Simulation summary

When ScAlB$_{2}$N$_{4}$ (Pm, #6) is calculated with HSEsol, the theoretical band gap is 3.32 eV.
We ran r2SCAN on Na$_{3}$AgO (Pm-3m, #221) ((001)-plane biaxial strain: -2.4%) (remark: doubtful: the result may have an error that comes from the set-up or the analysis) and found that its lowest optical phonon at the zone centre (negative if imaginary) is 97.45 cm⁻¹.
We ran PBEsol on Ga2AlN3 (Cmc21) (-0.8% biaxial strain in the (001) plane) and found that its longest distance from Al to its first shell of neighbours is 1.895 Å and its strain normal to the (001) plane is 0.399 %.
We ran PBEsol on Ba$_{2}$MgTe$_{3}$ (P-6, #174) and found that its density is 3.784 g/cm³, its mean distance to the nearest neighbour is 2.932 Å, its lattice constant a is 8.398 Å, its lattice constant c is 4.898 Å and its mean distance from the Mg site to its 3 nearest neighbours is 2.706 Å.
When unstrained FeSi (ε, B20, P213) is measured, the band gap is 0.06 eV. When epsilon-FeSi (uniaxial ε_[001] = -3%, ε$_{⊥}$ = 0) is calculated with GW (G0W0@PBE) (remark: doubtful: the step to a band edge, which was taken from another method's bands, may not hold here), the theoretical band gap is 0.16 eV.
We ran PBEsol on L12 Ni$_{3}$Au and found that its lowest optical phonon at the zone centre (negative if imaginary) is 142.8 cm⁻¹.
We ran Tersoff (force field) on ordered Si$_{0.5}$Ge$_{0.5}$ (Pm, #6) (uniaxially strained by +1.6% along [010]) and found that its volume is 21.5 Å³ per atom.
When MgScAlO4 (R3m) is calculated with rigid-ion Morse (force field), the volume is 10.8 Å³ per atom.
We ran PBE on Fe2SnSi (P-6m2) (at 6 GPa) and found that its density of states within about 0.4 eV of the Fermi level is 0.897 states/eV per atom, its spin polarisation near the Fermi level is -58.10 % and its largest spin moment on one atom is 1.165 μB.
When LaCo$_{5}$ (Cccm, #66) is calculated with LDA, the longest distance from La to its first shell of neighbours is 3.178 Å.
When YScN$_{2}$ (I4$_{1}$/amd, #141) is calculated with PBE (remark: without LO-TO splitting), the top optical phonon is 474 cm⁻¹.
When Ga$_{5}$AlAs$_{6}$ (R3, #146) ((0001)-plane biaxial strain: +2.4%) is calculated with PET-MAD-S 1.6 (machine-learned potential), the energy relative to the unstrained cell is 12.06 meV/atom and the mean in-plane stress, positive in tension is 3.421 GPa.
As measured, BaFBr (P4/nmm) has a = 4.503, c = 7.435 Å (PbFCl type) and a density of 4.96 g/cm³ (291 K). When PbFCl-type BaFBr is calculated with PBEsol, the lattice constant a is 4.455 Å, the lattice constant c is 7.381 Å, the density is 5.355 g/cm³ and the mean distance to the nearest neighbour is 2.882 Å.
We ran GLLB-SC on Cd$_{2}$ZnF$_{6}$ (Immm, #71) (P = 6 GPa) and found that its mean electron mass is 0.46 electron masses.
When Li$_{2}$Cu$_{2}$WS$_{4}$ (I-42m, #121) is calculated with HSE06, the theoretical band gap is 0.00 eV.
In the lab, ZnTe (F-43m) shows a hole mass of 0.65 m_e (298 K) and a melting point of 1563 K. When ZnTe is calculated with r2SCAN, the hole mass (harmonic mean over directions) is 0.226 m_e and the melting point is 1429 K.
When trigonal InCoAgPd₃ (No. 156) is calculated with LDA, the theoretical band gap is 0.00 eV.
When ordered Mg$_{0.875}$Zn$_{0.125}$O (P2/m, #10) (P = 4.5 GPa) is calculated with RPBE, the theoretical band gap is 3.94 eV.
Experimentally, RbCl (Fm-3m) has a band gap of 8.2 eV (NaCl type). We ran GW (G0W0@PBE) on B1 RbCl and found that its theoretical smallest direct gap is 7.730 eV.
We ran PBE on InBN$_{2}$ (P3m1, #156) (remark: doubtful) and found that its static permittivity is 42.8.
In experiments on ZnIn2S4 (phase not stated), the band gap is 2.6 eV (single crystal, photoelectric measurements). When ZnIn$_{2}$S$_{4}$ (Fmm2, #42) is calculated with HSE06@PBE, the theoretical band gap is 2.47 eV.
We ran PBEsol on Cs$_{2}$AgYCl$_{6}$ (Fm-3m, #225) ((001)-plane biaxial strain: -1%) and found that its theoretical band gap is 3.63 eV.
We ran revTPSS on MoReS2Se2 (P-6m2) (remark: doubtful: it includes the strain energy of another functional's geometry) and found that its energy of formation is -0.50 eV per atom.
We ran PBE on In$_{2}$GaNAs$_{2}$ (P3m1, #156) and found that its density is 5.474 g/cm³, its mean distance to the nearest neighbour is 2.396 Å, its lattice constant a is 4.015 Å, its lattice constant c is 10.07 Å and its mean distance from the N site to its 4 nearest neighbours is 2.316 Å.